Ga5In3P8 [P3m1] by GFN1-xTB (tight binding) => bulk modulus B_0 71 GPa